Calculated properties

| compound | symmetry | case | theory | remark | highest phonon wavenumber at q = 0 (without LO–TO splitting) [1/cm] |
|---|---|---|---|---|---|
| Ba4Y3BiO10 | P1, no. 1 | - | SevenNet-0+D3(BJ) (machine-learned potential) | without LO-TO splitting | 613 |
| YRhIn2 | Cmcm, no. 63 | - | CHGNet 0.3.0 (machine-learned potential) | without LO-TO splitting | 124 |
| CuInSSe | I2_12_12_1, no. 24 | - | DFT (r2SCAN) | without LO-TO splitting | 300 |
| AgY2AsTe2 | I-4m2, no. 119 | on the lattice of AgIn2AsTe2 | DFT (PBEsol) | without LO-TO splitting | 231 |